Calculations on the (100) facet of NaCl-type neodymium monobismuthide (top layer NdBi, then NdBi) with r2SCAN+rVV10 yield an isotropic surface stress f (tensile positive) of 0.9 N/m.

With r²SCAN, we obtain for a chemically disordered alloy of VxLa1−xPd3 (x = 0.5) (Pm-3m) an enthalpy of mixing of 34.0 meV/atom, an interaction parameter of mixing Ω_mix of 0.544 eV per shared site, a mass density of 10.35 g/cm3 and a departure of the cell volume from Vegard's law (positive if larger) of 0.8 %.

Calculations on Sn replacing As in anorpiment (diarsenic trisulfide) (2i site at (0.06, 0.14, 0.33)) with r2SCAN+rVV10 with HSE06 band edges yield an acceptor ionization energy (0/1-) of 0.87 eV and a (0/1-) acceptor level below the conduction band of 1.76 eV.

Calculations on interstitial Ta in h-boron nitride (under the most favorable growth conditions for the defect) with r2SCAN+rVV10 with HSE06 band edges yield a defect formation energy at the valence band maximum (q = +3) of 2.37 eV, a defect formation energy at the valence band maximum (q = +2) of 1.94 eV, a defect formation energy at the valence band maximum (q = +1) of 3.92 eV, a defect formation energy at the valence band maximum (q = 0) of 6.91 eV and a defect formation energy at the valence band maximum (q = -1) of 11.44 eV.

With r2SCAN+rVV10, we obtain for the (100) facet of Mg3HgTe4 (P-43m) (top layer a half layer of MgHg, then 2 Te, from the bulk band edges) an ionization energy of 6.71 eV.

Calculations on Se_{i} migration in NaCl-type calcium monoselenide (path: the easiest) with HSE06 on a learned potential's paths yield an activation barrier for hopping of 0.22 eV.

With HSE, we obtain for a Bi interstitial in orthorhombic bismuth orthovanadate a (5+/3+) transition level above the valence band of 0.99 eV, a (5+/3+) transition level below the conduction band of 2.74 eV, a (3+/0) transition level above the valence band of 2.66 eV and a (3+/0) transition level below the conduction band of 1.08 eV.

With r²SCAN, we obtain for the (011) facet of AgPSe (Pnma) (top layer AgP, then Se) a workfunction of 5.35 eV.

Calculations on the (101) facet of ZrNi2P2 (I4/mmm) (top layer P, then Ni) with r²SCAN yield a specific surface energy of 1.30 J/m^2.

Calculations on interstitial Mn in wurtzite aluminium nitride with HSE yield a ZPL energy for electron capture by the +2 charge state of 3.06 eV, a relaxation energy E_rel (electron capture, initial charge +2) of 0.66 eV, a mean phonon energy ħω for electron capture at q = +2 of 90 meV, a HR factor S, lower limit (e⁻ capture, charge state +2) of 7.4, a classical electron capture barrier ΔE_b (initial charge +2) of 2.17 eV and a PL peak position for radiative electron capture by the +2 charge state of 2.40 eV.

With HSE, we obtain for the (100) surface of CaTiSiO5 (C2/c) (ending in O over O and CaTiSiO, from the bulk band edges) an ionization energy of 8.15 eV.

Calculations on the (110) surface of Zr4CN3 (Pm-3m) (ending in half a plane of Zr2N2 over Zr2CN) with r²SCAN yield a workfunction of 2.26 eV.

With r²SCAN, we obtain for the (11-20) facet of BaSrCaMgSi2O8 (P3m1) (top layer 2 O, then BaSrCaMgSi2O4, from the bulk band edges) a conduction band minimum below the vacuum level of 0.62 eV.

Calculations on Al replacing Si in Ca4MgSi2N6 (Fddd) (under the most favorable growth conditions for the defect) with r2SCAN with HSE06 band edges (remark: further charges may be stable) yield a defect formation enthalpy with the Fermi energy at midgap of 0.34 eV.

Calculations on the Li vacancy in lithium orthogermanate (Cmcm) (Wyckoff site 8g, x = 0.15, y = 0.27, z = 0.25) with r2SCAN with HSE06 band edges (remark: further charges may be stable) yield a full width at half maximum of the emission band at room temperature for electron capture at charge 0 of 0.71 eV.

With r2SCAN+U, we obtain for the (100) facet of Rb8Fe2O7 (P21/c) (top layer O, then Rb, from the bulk band edges) an ionization energy of 2.52 eV.